DFT results

formula	symmetry	case	functional	average volume per atom [Å3/atom]
hexagonal SrHOI	P6_3mc, no. 186	under biaxial strain of -3% in the (0001) plane	MACE-MPA-0 (machine-learned potential)	22
orthorhombic KCN	Pmmn, no. 59	-	r2SCAN meta-GGA	22
rhombohedral Zn4Cd3S6Se	R3m, no. 160	-	optPBE-vdW	23
cubic Na2CsAs	Fm-3m, no. 225	-	SCAN+rVV10	28
trigonal AlRh2Si2	P-3m1, no. 164	-	HSE06 hybrid DFT	14
hexagonal AlCuNiTi	P-6m2, no. 187	-	r2SCAN+SOC	13
orthorhombic Al3PSb2	Imm2, no. 44	under biaxial strain of +1.5% in the (001) plane	DFT (PBEsol)	26
trigonal BeCd2SSe2	P3m1, no. 156	-	HSE06 hybrid DFT	24
cubic SnCuZr6	Pm-3, no. 200	-	DFT-LDA	20
CuZn2AlTe4	I-42m	-	r2SCAN+D4	28
orthorhombic RhAg2Ru3Mo2	Amm2, no. 38	-	r2SCAN meta-GGA	15
tetragonal MoNbN	P4/nmm, no. 129	-	r2SCAN meta-GGA	12